{"compound": "cotunnite hafnium(IV) oxide", "space_group": "Pnma", "system": "under biaxial strain of +1.2% in the (001) plane", "method": "DFT-r2SCAN", "static dielectric constant": 29.5, "expt.": "unstrained HfO2 (phase not stated): static permittivity 25 (bulk value)"}
{"compound": "CdAc2O4", "space_group": "I4/mmm", "system": "lattice fixed to that of MgAc2O4", "method": "DFT-r2SCAN", "density of states within about 0.2 eV of the Fermi level [states/eV per atom]": 0.058}
{"compound": "CdZn3Se2Te2", "space_group": "Cm", "system": "under biaxial strain of +3.6% in the (001) plane", "method": "Stillinger-Weber (force field)", "remark": "without LO-TO splitting", "highest zone-center phonon [cm-1]": 294}
{"compound": "Li4RaSb2", "space_group": "R-3m", "method": "DFT-PBEsol", "hole mass (harmonic mean over directions) [m_e]": 0.321, "shear modulus (Hill average) [GPa]": 23.00, "Young's modulus (Hill average) [GPa]": 54.99, "elastic constant C11 [GPa]": 68.93, "elastic constant C12 [GPa]": 12.72}